* orthorhombic MgVO3 [Cmcm, orthorhombic], start: r²SCAN: spin-polarised G₀W₀@r2SCAN energy separation from the CBM up to the lowest empty d state in one-shot GW on r2SCAN 0.00 eV
* cubic Ti6PtSb [Pm-3, cubic], NSP calculation: DFT (r2SCAN) volume 17 Å³/atom